Simulation summary

We ran HSE06 hybrid DFT on MgPbSnSe$_3$ in P3m1, no. 156 and found that its mean atomic volume is 25.7 Å³/atom.
When a thin (110)-oriented layer of Ti$_3$WRu$_2$ (thickness of about 9 Å, with substitution of the outermost Ru by Co) is calculated with r2SCAN meta-GGA (remark: doubtful), the density of states within about 0.2 eV of the Fermi energy is 0.810 states/eV per atom, the spin polarization near E$_F$ is -8.23 % and the largest on-site spin moment is 1.361 μ_B.
When the neutral point defect $\mathrm{V_{Al}}$ in HfPd$_6$Al in P4/mmm, no. 123 (calculated in a cell of 32 atoms) is calculated with DFT (PBEsol), the density of states within about 0.4 eV of the Fermi energy is 0.664 states/eV per atom.
When WMoCu2Al8 in P312 is calculated with r2SCAN meta-GGA, the unit-cell parameter a is 4.886 Å and the unit cell dimension c is 8.513 Å.
When the Fe$_2$GeSi (110) surface in P4/mmm, no. 123 (film 3.9 angstroms in thickness) is calculated with r2SCAN meta-GGA, the calculated VBM–CBM gap is 0.00 eV.
We ran AK13 on In$_2$AlGa$_2$As$_4$Bi in C222$_1$, no. 20 and found that its calculated VBM–CBM gap is 0.39 eV.
We ran HSE06 hybrid DFT on the neutral point defect $\mathrm{Ta_{Hf}}$ (next to 6 S) in Hf$_2$TaS$_4$Se$_2$ in P3m1, no. 156 (calculated in a cell of 36 atoms) and found that its density of states within about 0.4 eV of the Fermi energy is 0.285 states/eV per atom.
We ran HSE06 hybrid DFT on the (10-11) surface of Ta2Mo5 in R-3m (11.4 Å film) and found that its density of states within about 0.2 eV of the Fermi energy is 0.595 states/eV per atom.
When Co substituting for Ru in Ta2RuPt in I4/mmm (1 in 8) is calculated with r2SCAN+rVV10, the substitution energy E$_{sub}$ is 0.79 eV.
When a neutral Sb vacancy (4-fold site) in BaPt2Sb2 in C2/m (40-atom cell, from the pure elements) is calculated with HSE06 hybrid DFT (remark: doubtful: it includes the strain energy of another functional's geometry), the defect formation enthalpy ΔH$_f$ is 1.32 eV.
When the neutral point defect $\mathrm{V_{F}}$ (site 1 of 3) in ScMnF$_5$ in C2/c, no. 15 (calculated in a cell of 28 atoms) is calculated with DFT (PBEsol), the net spin magnetic moment per cell is 19 μ_B and the largest on-site spin moment is 4.240 μ_B.
When Ti$_2$Al$_5$ in C2/m, no. 12 is calculated with EAM (force field), the mean atomic volume is 16.4 Å³/atom.
We ran DFT (PBEsol) on the neutral point defect $\mathrm{V_{K}}$ in CsKAgSb in Ama2, no. 40 (32-atom host supercell, chemical potentials taken from the elemental phases) and found that its defect formation enthalpy ΔH$_f$ is 1.45 eV.
We ran r2SCAN+D3(BJ) on Ag$_3$I$_2$ClBr$_6$ in C2/m, no. 12 (remark: doubtful: it includes the strain energy of another functional's geometry) and found that its ΔH$_{mix}$ relative to AgIBr$_2$ (C2/m) and AgClBr$_2$ (C2/m) is 4.646 meV per atom.
We ran HSE06 hybrid DFT on the FeIr$_2$ (11-20) surface in P-3m1, no. 164 (film 5.3 angstroms in thickness) (remark: doubtful: it includes the strain energy of another functional's geometry) and found that its surface energy σ is 2.80 J m⁻².
We ran HSE06@PBE on Te substituting for Cl in CsO3Cl in R3m (1 in 7) and found that its calculated largest gap near E$_F$ is 4.700 eV, its calculated electronic gap between occupied and empty levels is 1.611 eV, its net spin magnetic moment per cell is 1 μ_B and its largest on-site spin moment is 0.137 μ_B.
We ran DFT-LDA on a neutral Ag vacancy (next to 10 Ag and 2 Al) in Ag7Al in C2/m (32-atom cell, Ag-rich) (remark: doubtful: it includes the strain energy of another functional's geometry) and found that its defect formation enthalpy ΔH$_f$ is 1.18 eV.
When Ba$_3$As$_2$S$_8$ in P-3m1, no. 164 is calculated with SG4 (remark: doubtful: it includes the strain energy of another functional's geometry), the heat of formation is -1.05 eV per atom.
When the Ag$_2$ZnF$_5$ (010) surface in Cmcm, no. 63 (film 10.8 angstroms in thickness) is calculated with HSE06 hybrid DFT, the calculated VBM–CBM gap is 0.00 eV.
We ran DFT (PBEsol) on Ta4GaB in P4/mcc (remark: without LO-TO splitting) and found that its ω$_{max}$(Γ) is 587 cm⁻¹.
We ran Stillinger-Weber (force field) on CdZn$_2$HgSe$_4$ in I-4, no. 82 and found that its S-wave velocity of the polycrystalline material is 2.048 km/s and its elastic Debye temperature θ$_D$ is 232.5 K.
When the (11-20) surface of InGa2BAs4 in R3m (7.8 Å film) is calculated with HSE06 hybrid DFT, the valence band maximum below the vacuum level is 5.22 eV.
We ran vdW-DF2 on the ZrPd$_7$As$_2$ (100) surface in I4/mmm, no. 139 (film 6.1 angstroms in thickness) and found that its electron work function is 4.86 eV.
We ran r2SCAN meta-GGA on Ag substituting for Mn in MnFe2Si in Fm-3m (1 in 8) (remark: doubtful) and found that its density of states within about 0.4 eV of the Fermi energy is 0.670 states/eV per atom, its spin polarization near E$_F$ is 53.21 %, its net spin magnetic moment per cell is 24 μ_B and its largest on-site spin moment is 2.770 μ_B.